Calculated properties

A C atom (bonded to 3 H and N; one of 4 alike) of intact adsorbed Hf(NEtMe)4 on bare TiN(100) (coverage 0.56 per nm²) was studied in r2SCAN ΔSCF on r2SCAN+rVV10 geometries (remark: its lab check passed, but had no case like this; the hole is probably overscreened in this small cell), where its C 1s binding energy (referenced to the Fermi level, calibrated to one measured line) equals 286.56 eV.
Within CCSD(T)//ωB97X-D3(BJ), the gas-phase dissociative ionization e⁻ + AsMe2(OiPr) → AsMe2⁺ + OiPr + 2 e⁻ (remark: not checked against measurements) is found to have a 0 K thermochemical limit for the reaction of 11.10 eV.
Within hybrid DFT (HSE06), a K$_{As}$ center in monoclinic As$_{2}$Se$_{3}$ (Wyckoff site 4e with 3 Se neighbors at an average distance of 2.42 Å, chemical potentials set to those of the pure elements) (remark: not checked against measurements) is found to have a formation energy ΔE$_{f}$ with the Fermi level at the center of the bandgap of -0.98 eV, a stable charge state q at midgap E$_{F}$ of 0.00 e, a formation energy at the VBM for charge state 0 of -0.98 eV and a formation energy at the VBM for charge state -2 of 1.88 eV.
Within r2SCAN+rVV10, the Ta monomer on monolayer WS$_{2}$ (remark: the adatom is metastable, as it's lower once it enters or rearranges the surface) is found to have a d(ad–S), shortest, most stable site of 2.39 angstrom, an adsorption height at the most stable site, measured from the clean surface's topmost atom of 1.53 angstrom, a QTAIM (Bader) charge at the minimum-energy site of 0.92 e and an adatom spin moment magnitude (Hirshfeld) at the preferred adsorption site of 2.85 μ_B.
A C atom (bonded to 1 C at 1.61 Å and 3 Si at 1.89 to 1.94 Å; 1.3 Å from the defect's centre; 1.2 Å into the 4H-SiC from the interface at the Si face (0001) of 4H-SiC) at a regular C-C bond with added 2 H (charge 0; 0.6 Å into the 4H-SiC from the interface at the Si face (0001) of 4H-SiC) in a stack of 4H-SiC/SiO$_{2}$ heterostructure formed on the polar faces (model no. 4) was studied in PBEsol ΔSCF on HSE06 geometries (remark: atoms' shifts narrowly missed their lab check; one small model of the interface; the named bond stays whole, and another breaks), where its change in the same atom's C 1s binding energy on introducing the defect equals -0.02 eV, its ΔE$_{B}$^initial(C 1s) vs. the same atom without the defect equals -0.10 eV and its ΔE$_{B}$^final(C 1s), screening term only, vs. the same atom without the defect equals 0.08 eV.
the bond-breaking step (CH₃)₂NNH₂* → CH₃N(CH₂)NH₂* + hydrogen adatom on rhodium (111) with a preadsorbed CH₂CHCH₂ density of 3.0 nm⁻² (cell cross-section 1.01 nm^2) was studied in rev-vdW-DF2 (remark: this method missed its lab check on clean surfaces' barriers; the barrier may be too high, as the path starts above the reactants' lowest state; the layer rearranges into a higher form than its reference, and a lower one may exist), where its energy barrier for the surface reaction from the adsorbed initial state equals 0.94 eV and its transition-state energy relative to that on the clean surface, both referenced to the gas phase equals 1.00 eV.
Within DFT (LDA), tetragonal P42/nmc Hf$_{0.25}$Zr$_{0.75}$O$_{2}$ with Ga substituting 12.5% of the cation sites and charge-compensating vacancies on 3.12% of the O sites (fully relaxed, single Zr$_{21}$Hf$_{7}$Ga$_{4}$O$_{62}$ SQS) (remark: the same calculation in r2SCAN+rVV10 missed its lab check; the polar phase is strongly distorted; the tetragonal cell is distorted, and is tetragonal only on average) is found to have a total energy difference with respect to the polar Pca2_1 polymorph of -46.3 meV per formula unit.
Within DD-r2SCAN, the (Ga$_{Al}$–V$_{O}$) defect complex in alpha-Al$_{2}$O$_{3}$ (No. 167) (spin magnetic moments of 1 and 0 μB in charge states -1 and -2, respectively) is found to have a (−2/−1) thermodynamic transition level above the valence band edge of 8.48 eV and a (−2/−1) thermodynamic transition level below the conduction band edge of 1.67 eV.
a normal Si–O bond near the interface of SiO$_{2}$ with the polar faces of GaN (1.3 Å into the amorphous SiO2 from interface 1, the Ga face, (0001), of GaN against SiO2, total charge 0, reaction: Si-O + NH3 → Si-NH2 + H-O) was studied in RPBE (remark: one path at one site in one model; not checked against measurements), where its initial-state energy, E$_{IS}$, with the lone neutral site and NH$_{3}$ in the gas phase as the energy zero equals -0.73 eV, its energy of the transition state with respect to the neutral site plus free NH$_{3}$ equals 2.43 eV and its final-state energy, E$_{FS}$, with the bare neutral site and NH$_{3}$ in the gas phase as the energy zero equals -0.41 eV.
Within r2SCAN+rVV10, SnS2 (P-3m1) (1T polytype, in tension along [0001], other stresses relaxed) is found to have a Sn-S bond length (most elongated bond of this type) under a tensile strain of 9.4% of 2.573 angstrom, a Sn-S bond length (most elongated bond of this type) under a tensile strain of 10% of 2.573 angstrom, a Sn-S bond length (most elongated bond of this type) under a tensile strain of 11.2% of 2.572 angstrom, a Sn-S bond length (most elongated bond of this type) under a tensile strain of 12.5% of 2.572 angstrom, a Sn-S bond length (most elongated bond of this type) under a tensile strain of 15% of 2.572 angstrom and a Sn-S bond length (most elongated bond of this type) under a tensile strain of 17.5% of 2.572 angstrom.
The etch step Br2(g) → Br (on 1 Hf and 1 O) + Br (on 1 Hf) (Br2 breaking its Br-Br bond) on bare amorphous HfO$_{2}$ surface (1.19 nm² surface cell) was studied in HSE06-D3(BJ)//r2SCAN+rVV10 (remark: not checked against measurements; one patch of a glass that a learned potential made), where its ΔE$_{rxn}$ (separated reactants → product) equals -1.24 eV and its net energy change ΔE from infinitely separated reactants to the lowest-energy product structure found for the same dissociation (whether or not bonded as in the equation) equals -1.72 eV.
The band of the N-C stretch of CH2 bonded to C and N (mixed with the N-C stretch of CH3 bonded to N; the higher in wavenumber of 2 such; one mode per cell) at the reacting site before the step N-Hf(NH2)(NEtMe)2* + NH3 → N-Hf(NH2)2(NEtMe)* + HNEtMe (earlier: Hf(NEtMe)4 binds at N-H and loses NEtMe as HNEtMe, then NH3 replaces the grafted group's NEtMe with NH2, releasing HNEtMe) on (0001) surface of β-Si$_{3}$N$_{4}$ bearing 6.0 NH$_{2}$ and 6.0 NH per square nanometer (cell area 1.5 nm²) was studied in DFT-PBEsol (remark: such values missed their lab check in r2SCAN+rVV10), where its harmonic normal-mode frequency equals 1164 cm⁻¹.
Within RPBE on rescaled r2SCAN geometries, a pair of Cl atoms, each substituting for Mo, in Mo (No. 229) (108-site supercell, 3.01 Å apart on lattice sites 3.15 Å apart, no shared host neighbours) (remark: the same calculation in r2SCAN missed its lab check on indium's pairs in Cu and Ag) is found to have an E$_{bind}$ (> 0 attractive, < 0 repulsive) of 0.769 eV.
Within rev-vdW-DF2, the band of the bend of OH bonded to Si (mixed with the Si-O stretch of OH bonded to Si; motion of the slab's own bonds; 2 modes per cell) at the reacting site after the step O-H* + SiMe3(NMe2) → O-SiMe3* + HNMe2 on Si0.5Ge0.5(100), with OH on each dimer's Si and H on its Ge, on alternate sides of the row (1.2 nm² cell) (remark: not checked against measurements; one random arrangement of the alloy; the product may have lower forms) is found to have an IR intensity per cell with the field normal to the surface of 13 km/mol.
The band of the Si-Cl stretch of Cl bonded to Si (one mode per cell) at the reacting site after the step O-SiMe3* + SiH2Cl2 → O-SiH2Cl* + SiMe3Cl (earlier: SiMe3(NMe2) binds at O-H and loses NMe2 as HNMe2) on OH-terminated α-cristobalite SiO$_{2}$(101) with 4.9 single Si-OH groups per nm² (cell area 1.6 nm²) was studied in DFT-PBEsol (remark: the product may have lower forms), where its mean internuclear distance r of the bonds taking part in the stretch equals 2.068 angstrom.
the reaction Pt(acac)2(g) → Pt(s) + 3 C2H4(g) + 4 CO(g) + H2(g) (acac: acetylacetonate) was studied in rev-vdW-DF2 (remark: this method missed its lab check, putting depositions too far uphill), where its electronic energy change of the reaction, ΔE equals 5.82 eV, its ΔG$_{rxn}$ (200 °C, each gas at 1 bar) equals -0.12 eV, its ΔG$_{rxn}$ (300 °C, each gas at 1 bar) equals -1.20 eV and its ΔG$_{rxn}$ (400 °C, each gas at 1 bar) equals -2.28 eV.